Simulation summary

Task: estimate the r2SCAN result for a Ga atom (bonded to 5 O; 3.78 Å from the defect) at an O vacancy holding two H (charge +2; as one H on metal and a hydroxyl; the missing O was bonded to 3 Ga; nearest metals Ga at 1.8 Å, Ga at 1.9 Å, Ga at 2.2 Å, Ga at 2.8 Å and Ga at 2.9 Å) in am-Ga2O3 (remark: not checked against measurements; a learned potential made the glass; without the cell's charged background, about 0.2 eV higher per unit of positive charge; with the core hole its sign may differ).
Answer: initial-state Ga 1s binding-energy shift (relative to its element's mean in the defect-free film) 0.24 eV and initial-state Ga 1s binding-energy shift (relative to the same atom without the defect) 0.11 eV

Task: estimate the r2SCAN result for a Ga atom (bonded to 4 O; 2.89 Å from the defect) at an O vacancy (charge 0; the missing O was bonded to 3 In and 1 Ga; nearest metals In at 1.9 Å, In at 2.0 Å, In at 2.5 Å, Ga at 2.5 Å and Ga at 2.9 Å) in am-InGaZnO4 (remark: not checked against measurements; a learned potential made the glass; with the core hole its sign may differ).
Answer: initial-state Ga 1s binding-energy shift (relative to its element's mean in the defect-free film) 0.55 eV and initial-state Ga 1s binding-energy shift (relative to the same atom without the defect) 0.07 eV